Computed values

| formula | space group | system | method | remark | result |
|---|---|---|---|---|---|
| BN | F-43m | O on N's site next to O on N's site, in its lowest form at each charge | DD-r²SCAN | the pair may not be bound; not checked against measurements | transition level (0/2+) above E$_{v}$ 4.54 eV; dε(+2/0)/dP, referenced to the VBM 9 meV/GPa; pressure coefficient of E$_{C}$ − ε(+2/0) -5 meV/GPa |
| ordered Ga$_{0.125}$Al$_{0.875}$N | #8 | Cd$_{\mathrm{Ga}}$ defect, ordered phase of the alloy | DFT-HSE06 | a lower state may be missing; the host's gap may be too narrow; not checked against measurements | donor level (0/+) above E$_{v}$ 0.40 eV; donor level (0/+) below E$_{c}$ 4.83 eV; acceptor level (−/0) above E$_{v}$ 0.96 eV; acceptor level (−/0) below E$_{c}$ 4.27 eV |
| substitutional nitrogen impurity (N_O) in an amorphous oxide of In and Zn in the atomic ratio 1:3 | - | O site originally coordinated by three Zn (1.93, 1.96, 2.19 Å) and one In (2.17 Å) | DFT-r2SCAN | a learned potential made the glass; not checked against measurements, and a related check on crystals missed; one site in one model | transition level (−/+) above E$_{v}$ 0.70 eV |
| diamond cubic silicon | - | Sr$_{\mathrm{Si}}$ defect | DD-RSH-CAM | a charge may not be stable | double acceptor level (2−/−) above E$_{v}$ 1.06 eV; double acceptor level (2−/−) below E$_{c}$ 0.02 eV |
| o-hafnium oxide | #29 | B$_{\mathrm{O}}$ defect, 4a site, nearest neighbours 3 Hf + 1 O, d$_{avg}$ = 2.21 Å | DD-RSH-CAM | - | transition level (3−/−) above E$_{v}$ 5.33 eV; transition level (3−/−) below E$_{c}$ 1.77 eV |
| w-aluminum nitride | - | B$_{\mathrm{Al}}$–B$_{\mathrm{Al}}$ pair, energetically preferred configuration in each charge state | DFT-HSE06 | the pair may not be bound; its two charges lie on unlike sites or axes; not checked against measurements | donor level (0/+) above E$_{v}$ 1.27 eV; dε(+1/0)/dP, referenced to the VBM -36 meV/GPa; pressure coefficient of E$_{C}$ − ε(+1/0) 80 meV/GPa |
| a vacancy of Zr in free-standing monolayer ZrNCl (β) | - | - | DFT-HSE06 | such values missed their lab check | acceptor level (−/0) above E$_{v}$ 1.86 eV; acceptor level (−/0) below E$_{c}$ 1.03 eV; vacuum-referenced (0/-1) charge transition level -5.57 eV; double acceptor level (2−/−) above E$_{v}$ 2.50 eV; double acceptor level (2−/−) below E$_{c}$ 0.39 eV; vacuum-referenced (-1/-2) charge transition level -4.93 eV |
| beta-silicon nitride | #176 | Sc$_{\mathrm{Si}}$ defect | DFT-HSE06 | less sure for a partly filled d or f shell; the host's gap may be too narrow; not checked against measurements | acceptor level (−/0) above E$_{v}$ 0.58 eV; acceptor level (−/0) below E$_{c}$ 5.18 eV |
| Dy$_{2}$O$_{3}$ (dysprosium oxide) | #206 | Mo$_{\mathrm{i}}$ defect | DFT-HSE06 | a lower state may be missing; less sure for a partly filled d or f shell; an unsure finite-size correction; the host's gap may be too narrow; this method missed its lab check | transition level (5+/6+) above E$_{v}$ 0.64 eV; transition level (5+/6+) below E$_{c}$ 4.83 eV |
| substitutional defect Re_Mo in an unsupported 2H-MoTe$_{2}$ sheet one monolayer thick | - | - | rev-vdW-DF2 | such values missed their lab check | donor level (0/+) above E$_{v}$ 0.69 eV; donor level (0/+) below E$_{c}$ 0.41 eV; vacuum-referenced (+1/0) charge transition level -4.39 eV; acceptor level (−/0) above E$_{v}$ 1.32 eV; acceptor level (−/0) below E$_{c}$ -0.21 eV; vacuum-referenced (0/-1) charge transition level -3.76 eV |
| InGaZnO$_{4}$ (IGZO) | #10 | V$_{\mathrm{O}}$–V$_{\mathrm{In}}$ pair, ordered cation sublattice, sites In(6 O, d̄ = 2.19 Å) and O(3 In + 1 Zn, d̄ = 2.12 Å), M = 1 μB at q = 0 and 0 μB at q = -1 | DD-r²SCAN | - | acceptor level (−/0) above E$_{v}$ 1.79 eV; acceptor level (−/0) below E$_{c}$ 2.29 eV |
| W_ad on free-standing ML 2H-WSe$_{2}$ | - | - | dielectric-dependent range-separated hybrid r²SCAN | the same atoms are lower as another defect; such values missed their lab check | double donor level (+/2+) above E$_{v}$ -0.13 eV; double donor level (+/2+) below E$_{c}$ 2.71 eV; vacuum-referenced (+2/+1) charge transition level -5.90 eV; donor level (0/+) above E$_{v}$ 0.82 eV; donor level (0/+) below E$_{c}$ 1.76 eV; vacuum-referenced (+1/0) charge transition level -4.95 eV |